Calculated properties

At the HISS level, As on Si's site next to As on Si's site in diamond cubic Si (space group Fd-3m) (net spin 0 μB at charge +2 and 1 μB at charge +1) (remark: the pair isn't bound at some charges; such values missed their lab check) shows a PL FWHM (0 K, electron capture, initial charge +2) of 0.14 eV and an emission linewidth at 0 K for hole capture by the +1 charge state of 0.19 eV.

At the DD-r²SCAN level, the fluorine–vacancy complex (FC–VC) in 4H-SiC (space group P63mc, #186) (h and k C sites, moment 0 μB for q = +1 and 1 μB for q = 0, metastable structure for q = 0) (remark: it has rearranged away from the named sites; such values missed their lab check) shows a PL FWHM (0 K, electron capture, initial charge +1) of 0.38 eV and an emission linewidth at 0 K for hole capture by the 0 charge state of 0.40 eV.